{"compound": "4H-SiC", "system": "vanadium atom occupying a Si lattice site, 4H polytype, charge -1, spin 1, on the quasi-cubic site of Si, about C3v symmetry, nucleus: V with 4 C at 2.02 to 2.06 Å, part of the defect and with the most spin", "method": "DFT-HSE06", "remark": "not checked against measurements", "⁵¹V quadrupolar coupling constant [MHz]": -0.76, "quadrupole asymmetry parameter": 0.00}
{"compound": "monoclinic ZrO2", "space_group": "P21/c", "system": "vanadium atom occupying a Zr lattice site, charge -1, spin 1, about C1 symmetry, nucleus: V with 7 O at 2.02 to 2.33 Å, part of the defect and with the most spin", "method": "DD-PBE0 on HSE06 geometries", "remark": "not checked against measurements", "⁵¹V quadrupolar coupling constant [MHz]": -4.98}